AgAlZrS4 [Imma, orthorhombic] by DFT-r2SCAN → theoretical energy band gap 0.86 eV
Mn7Co11C2 [P42/m, tetragonal] by DFT-r2SCAN → E_f -0.02 eV per atom
MnNi2 [I41/amd, tetragonal] by DFT-r2SCAN → modulus of rigidity 85 GPa, Young's modulus 220 GPa
Cu3ZnO4 [Pm, monoclinic] by DFT-r2SCAN → magnetic moment 0.00 μB per atom
AgZnAlO3 [P21/m, monoclinic] by DFT-r2SCAN → E_f -1.96 eV per atom
Lu2ZrO5 [P21/c, monoclinic] by DFT-r2SCAN → E_hull (compound itself excluded from the hull) 26 meV/atom, cohesive energy per atom 7.37 eV per atom
YMnScGaO6 [P31m, trigonal] by DFT-r2SCAN → energy gain of the lowest magnetic state found (collinear or noncollinear) over the trial's own order 8.8 meV per magnetic atom, energy gain of noncollinear order at fixed geometry 9.1 meV per magnetic atom, angle between the closest noncollinear magnetic moments 120 degrees, energy gain of noncollinear order over the lowest collinear state 8.8 meV per magnetic atom, stabilisation energy of non-coplanar magnetic order with respect to the lowest-energy planar or collinear order 0.0 meV per magnetic atom, E_FM − E_min (minimum over collinear and non-collinear orders) 88 meV per magnetic atom
Ni9Ge [Amm2, orthorhombic] by DFT-r2SCAN → E_f -0.04 eV per atom